At the DFT-r2SCAN level, In2Ga2SeTe3 (R3m, #160) (-1.2% equibiaxial strain in (0001)) shows a lattice strain perpendicular to the (0001) planes of 0.970 %.
According to DFT-PBEsol, Re4Fe2PtPd3 (P4mm) has a D_calc of 16.35 g cm⁻³, a mean nearest-neighbour distance of 2.594 Å, an a of 3.189 Å, a c of 13.70 Å and a mean radius of the first coordination shell around the palladium site of 2.797 Å.